* tetragonal AgPt4Sb3Sr2 (P-4m2, no. 115), -1.5% uniaxial strain along [001]: OFR2 atomic volume 22.4 A^3/atom
* orthorhombic CoFe2Pt3 (Cmmm, no. 65): DFT (r2SCAN) length of lattice vector a 3.830 Å, cell parameter along the b axis 11.55 Å, c-axis lattice parameter 7.458 Å, volumetric mass density 15.22 g/cm³, average nearest-neighbor distance 2.663 Å, minimum first-shell distance around Pt 2.653 Å
* tetragonal HgMgSe2 (P-4m2, no. 115): PET-OMat-S (machine-learned potential) atomic volume 28.8 A^3/atom
* Zr3Nb3Ir2 (Pmm2), on the lattice of Ti3Nb3Ir2: DFT (PBEsol) density of states N(E) averaged over approximately EF ± 0.2 eV 0.731 states/eV per atom, G_VRH 94.26 GPa, Hill-averaged Young's modulus 255.8 GPa, Poisson's ratio νH in the Hill approximation 0.357, polycrystalline P-wave velocity 5.888 km/s, aggregate shear-wave velocity VS 2.779 km/s